r2SCAN predicts that trigonal yttrium bismuth ruthenium oxide YBiRuO₆ in No. 163 has a number of electrons in occupied 4d states per Y atom of 1.1, an Y 4d-band center vs. EF (occupied states) of -3.54 eV, a number of electrons in occupied 6s states per Bi atom of 1.6, a Bi 6s-band center vs. EF (occupied states) of -8.63 eV, a number of electrons in occupied 6p states per Bi atom of 1.2 and a Bi 6p-band center vs. EF (occupied states) of -4.55 eV. r2SCAN predicts that orthorhombic intermetallic HfZrNi in No. 69 has an enthalpy of formation of -0.32 eV per atom.